{"compound": "stannite-type Cu2CdGeTe4", "system": "(102)-oriented surface", "method": "RPBE", "remark": "relaxed again to a volume 9% larger than its try's", "energy of hydrogen adsorption with the revised Perdew–Burke–Ernzerhof (RPBE) functional [eV]": -0.25, "RPBE Ead(CO) [eV]": -0.44, "relative adsorption energy Ead(H) − Ead(CO) at the RPBE level [eV]": 0.20}
{"compound": "LaCu5Si3", "space_group": "Cmcm", "system": "(113) surface", "method": "RPBE", "energy of hydrogen adsorption with the revised Perdew–Burke–Ernzerhof (RPBE) functional [eV]": -0.387}
{"compound": "Y2CuS", "space_group": "No. 63", "system": "(010)-oriented surface", "method": "RPBE", "energy of hydrogen adsorption with the revised Perdew–Burke–Ernzerhof (RPBE) functional [eV]": -0.44}
{"compound": "Pt5InGe", "space_group": "No. 123", "system": "(112)-oriented surface", "method": "RPBE", "energy of hydrogen adsorption with the revised Perdew–Burke–Ernzerhof (RPBE) functional [eV]": -0.56, "energy of sulfur adsorption with the revised Perdew–Burke–Ernzerhof (RPBE) functional [eV]": -1.425, "hydrogen adsorption energy minus sulfur adsorption energy calculated with the RPBE functional [eV]": 0.86}
{"compound": "Zr4CuO2", "space_group": "No. 63", "system": "(130)-oriented surface", "method": "RPBE", "energy of hydrogen adsorption with the revised Perdew–Burke–Ernzerhof (RPBE) functional [eV]": -1.124}
{"compound": "Pt5SnSi", "space_group": "No. 123", "system": "(112)-oriented surface", "method": "RPBE", "energy of hydrogen adsorption with the revised Perdew–Burke–Ernzerhof (RPBE) functional [eV]": -0.60, "RPBE Ead(OH) [eV]": -0.21, "relative adsorption energy Ead(H) − Ead(OH) at the RPBE level [eV]": -0.40}
{"compound": "Ca2CdN2", "space_group": "No. 139", "system": "(110)-oriented surface", "method": "RPBE", "energy of hydrogen adsorption with the revised Perdew–Burke–Ernzerhof (RPBE) functional [eV]": -0.79}
{"compound": "NaPd6Zn2", "space_group": "No. 136", "system": "(301)-oriented surface", "method": "RPBE", "energy of hydrogen adsorption with the revised Perdew–Burke–Ernzerhof (RPBE) functional [eV]": -0.47, "RPBE Ead(OOH) [eV]": 3.414, "relative adsorption energy Ead(H) − Ead(OOH) at the RPBE level [eV]": -3.88}
{"compound": "TiNiGe", "space_group": "No. 62", "system": "(210)-oriented surface", "method": "RPBE", "energy of hydrogen adsorption with the revised Perdew–Burke–Ernzerhof (RPBE) functional [eV]": -0.72, "RPBE Ead(CO) [eV]": -1.624, "relative adsorption energy Ead(H) − Ead(CO) at the RPBE level [eV]": 0.91}
{"compound": "MgPd14Sn", "space_group": "P4/mmm", "system": "(101) surface", "method": "RPBE", "energy of hydrogen adsorption with the revised Perdew–Burke–Ernzerhof (RPBE) functional [eV]": -0.47, "energy of oxygen adsorption with the revised Perdew–Burke–Ernzerhof (RPBE) functional [eV]": 1.06, "hydrogen adsorption energy minus oxygen adsorption energy calculated with the RPBE functional [eV]": -1.53}
{"compound": "Hf4NbN5", "space_group": "No. 166", "system": "(01-18)-oriented surface, slab: large", "method": "RPBE", "energy of hydrogen adsorption with the revised Perdew–Burke–Ernzerhof (RPBE) functional [eV]": -1.168}
{"compound": "Fe3Pt7", "space_group": "No. 12", "system": "(11-1)-oriented surface", "method": "RPBE", "energy of hydrogen adsorption with the revised Perdew–Burke–Ernzerhof (RPBE) functional [eV]": -0.40}
{"compound": "Ba7Ru4O15Br2", "space_group": "No. 166", "system": "(0001)-oriented surface", "method": "RPBE", "energy of hydrogen adsorption with the revised Perdew–Burke–Ernzerhof (RPBE) functional [eV]": -0.41, "RPBE Ead(CH3) [eV]": 2.28, "relative adsorption energy Ead(H) − Ead(CH3) at the RPBE level [eV]": -2.69}
{"compound": "pentacopper silicide (Cu5Si)", "space_group": "No. 155", "system": "slab: large", "method": "RPBE", "energy of hydrogen adsorption with the revised Perdew–Burke–Ernzerhof (RPBE) functional [eV]": -0.166}
{"compound": "Pd3Te4", "space_group": "P-3m1", "system": "(0001) surface", "method": "RPBE", "energy of hydrogen adsorption with the revised Perdew–Burke–Ernzerhof (RPBE) functional [eV]": 0.51, "RPBE Ead(CO) [eV]": -0.009, "relative adsorption energy Ead(H) − Ead(CO) at the RPBE level [eV]": 0.52}
{"compound": "Sr3Hg2Sn3", "space_group": "No. 63", "system": "(010)-oriented surface", "method": "RPBE", "energy of hydrogen adsorption with the revised Perdew–Burke–Ernzerhof (RPBE) functional [eV]": 0.04}